Computed values

r²SCAN+rVV10 predicts that La<sub>6</sub>C<sub>2</sub>N in C2/m, no. 12 has a G of 11.7 GPa, a Young's modulus of elasticity of 31.8 GPa, a Poisson's ratio (μ) of 0.36, a ρ<sub>calc</sub> of 5.96 g/cm³, a B of 35.5 GPa and an A<sub>U</sub> of 17.

HSE06 gives NiMgPbF<sub>6</sub> in P-31c, no. 163 a calculated lowest direct bandgap of 6.01 eV and a calculated energy gap including spin-orbit interaction of 5.64 eV.

r2SCAN predicts that Ga<sub>2</sub>CuZr in P4/mmm, no. 123 has an EFG tensor eigenvalue V<sub>zz</sub> for Zr of 1.67 ×10²¹ V/m², a quadrupole asymmetry parameter for zirconium of 0.00, an abs(C<sub>Q</sub>) for Zr of 7.09 MHz, a highest NQR transition frequency for Zr of 2.13 MHz, an EFG tensor eigenvalue V<sub>zz</sub> for Cu of 2.52 ×10²¹ V/m² and a quadrupole asymmetry parameter for copper of 0.00.

r2SCAN gives Pt<sub>4</sub>LaCa<sub>3</sub> in P4/mmm, no. 123 a DOS(E<sub>F</sub>) (with SOC) of 0.31 per eV per atom and a cohesive energy per atom with spin-orbit coupling (SOC) of 4.79 eV/atom.

r2SCAN predicts that iridium-193 Mössbauer spectra of In<sub>4</sub>CuIr in I4/mcm, no. 140 has a chemical isomer shift of Ir relative to iridium metal of -0.72 mm/s.

r2SCAN gives Pt<sub>3</sub>Co<sub>2</sub>Ti<sub>4</sub> in P-3m1, no. 164 a number of 3d electrons per titanium atom in filled states of 2.9, a centre of gravity of the occupied Ti 3d states with respect to the Fermi energy of -2.49 eV, a number of 3d electrons per cobalt atom in filled states of 7.7, a centre of gravity of the occupied Co 3d states with respect to the Fermi energy of -2.50 eV, a number of 5d electrons per platinum atom in filled states of 8.8 and a centre of gravity of the occupied Pt 5d states with respect to the Fermi energy of -4.41 eV.

r2SCAN gives MnCrNbTa in F-43m, no. 216 an average Bader volume per Ta atom of 15.8 Å3, an average Bader volume per Nb atom of 14.5 Å3, an average Bader volume per Cr atom of 13.2 Å3 and an average Bader volume per Mn atom of 14.3 Å3.

r2SCAN predicts that vanadium (V) in P6<sub>3</sub>/mmc, no. 194 has an average net Bader charge per V atom of 0.00 e.